intermediate of the aqueous Ga(OH)2(H2O)-SbH2 + OH⁻ reaction (Ga–Sb cleavage, GaSb cluster model), 3 further explicit waters, etchant at 1 mol/L, hydrolysis; at this point: with the bond broken and no new group other than water on the metal / ωB97M-V/SMD//B3LYP-D4 / Ga–Sb(leaving group) Wiberg bond index: 0.04 / partial charge on the central Ga from IAO population analysis: 1.37 e / intrinsic atomic orbital (IAO) charge of the departing antimony: -0.52 e
intermediate 2 of the aqueous Ga(OH)2(H2O)-SbH2 + H3PO4 reaction (Ga-Sb bond breaking, cluster model of GaSb), 3 further explicit waters, etchant at 1 mol/L, a path on which the metal first binds the new group; at this point: with the bond whole and a new group other than water on the metal / ωB97M-V/SMD//B3LYP-D4 / Ga–Sb(leaving group) Wiberg bond index: 0.74 / partial charge on the central Ga from IAO population analysis: 1.13 e / intrinsic atomic orbital (IAO) charge of the departing antimony: 0.69 e
intermediate 2 of the aqueous Ga(OH)2(H2O)-SbH2 + HF reaction (Ga-Sb bond breaking, cluster model of GaSb), 3 further explicit waters, etchant at 1 mol/L, a path on which the metal first binds the new group; at this point: with the bond broken and a new group other than water on the metal / ωB97M-V/SMD//B3LYP-D4 / Ga–Sb(leaving group) Wiberg bond index: 0.04 / partial charge on the central Ga from IAO population analysis: 1.48 e / intrinsic atomic orbital (IAO) charge of the departing antimony: -0.47 e / Wiberg bond order of the new Ga–F bond: 0.61
third transition state for Ga–Sb bond cleavage in Ga(OH)2(H2O)-SbH2 (GaSb cluster model) by HCl in water, 3 further explicit waters, etchant at 1 mol/L, its parts already together, a path on which the metal first binds the new group; at this point: Ga-O forms and Ga-Sb breaks / ωB97M-V/SMD//B3LYP-D4 / Ga–Sb(leaving group) Wiberg bond index: 0.71 / partial charge on the central Ga from IAO population analysis: 0.94 e / intrinsic atomic orbital (IAO) charge of the departing antimony: 0.69 e / Wiberg index of the developing Ga···O bond: 0.10